- freestanding HfO₂ membrane with (100) faces and 6 cation layers, derived from the antipolar orthorhombic Pbca polymorph, indexed in a 10.0 × 5.2 × 5.0 Å basis, double-sided NH₃ adsorption, 1 per side per 26 Å² cell: one-shot HSE06 on r²SCAN+rVV10 orbitals and geometries (remark: this method missed its lab check; sensitive to the arrangement of H; the k-mesh can miss a band edge) ionisation energy I from bulk Ev (mean of top and bottom faces) 6.59 eV
- free-standing ZrO₂ slab (parent phase: polar orthorhombic Pca21, orientation: (010), cation layers: 6), polarization along c, H₂O adsorbed on both sides, 1 per side per 27 Å² surface cell: one-shot HSE06 on r²SCAN+rVV10 orbitals and geometries (remark: not checked against measurements; sensitive to the arrangement of H; the k-mesh can miss a band edge) ionisation potential averaged over the two faces 7.63 eV, χ (mean of both faces) 2.00 eV, calculated bandgap (counting any surface states) 5.6 eV
- free-standing Hf₀.₅Zr₀.₅O₂ slab (parent phase: polar orthorhombic Pca21, orientation: (011), cation layers: 12), P ∥ c, alternating Hf/Zr planes, 1 × (OH⁻ on the P+ face, H⁺ on the P− face) adsorbed per 37 Å²: r²SCAN+rVV10 (remark: the same calculation in HSE06 missed its lab check; sensitive to the arrangement of H; the k-mesh can miss a band edge) ionization energy from the bulk VBM at the positive polar surface 7.46 eV, ionization energy (IE) from the bulk VBM at the face with negative polarization charge 6.07 eV
- free-standing TiO₂(100) thin film (rutile, P42/mnm, 6 cation layers), 2×2 lateral supercell (A = 54 Å²), top and bottom surfaces each carrying 1 NH₃: one-shot HSE06 on r²SCAN+rVV10 orbitals and geometries (remark: this method missed its lab check; sensitive to the arrangement of H; the k-mesh can miss a band edge) ionisation energy I from bulk Ev (mean of top and bottom faces) 7.16 eV
- freestanding Al₂O₃ thin film with (001) surfaces and 3 cation layers derived from the bulk θ structure (C2/m), indices defined for lattice constants 11.8, 2.9, 5.6 Å, nothing adsorbed: HSE06 on r²SCAN+rVV10 geometries (remark: not checked against measurements; the k-mesh can miss a band edge) ionization energy of the surface with the higher vacuum level 7.71 eV, ionisation energy I measured to the lower of the slab's two vacuum levels 7.05 eV, E_vac − E_CBM at the surface with the higher vacuum level 3.74 eV, electron affinity (EA) on the lower-vacuum-level side 3.09 eV, calculated bandgap (counting any surface states) 4.0 eV
- free-standing SnO₂(110) thin film (rutile, P42/mnm, 4 cation layers), uncapped, biaxial strain: +2%: one-shot HSE06 on r²SCAN+rVV10 orbitals and geometries (remark: not checked against measurements; the k-mesh can miss a band edge) ionisation potential averaged over the two faces 8.59 eV
- (110) slab in vacuum with 3 cation layers cleaved from bulk rock-salt MgO (space group Fm-3m), adsorbate-free: HSE06 on r²SCAN+rVV10 geometries (remark: this method missed its lab check; the k-mesh can miss a band edge) ionisation energy I from bulk Ev (mean of top and bottom faces) 5.45 eV
- a free-standing (101) film of 6 cation layers cut from tetragonal (P42/nmc) HfO2, indexed on a 3.6 × 3.6 × 5.2 Å cell, bare, doped with 1 La for Hf and 1 F for O per 45 Å² cell, dopants in the second cation layer: one-shot HSE06 on r²SCAN+rVV10 orbitals and geometries (remark: not checked against measurements; the doped film is only metastable; the k-mesh can miss a band edge) E_vac − E_VBM at the surface closest to the dopants 7.50 eV, ionisation potential of the surface furthest from the dopants 7.09 eV, electron affinity (E_vac − EC), near-dopant face 2.50 eV, electron affinity of the far surface 2.09 eV, calculated bandgap (counting any surface states) 5.0 eV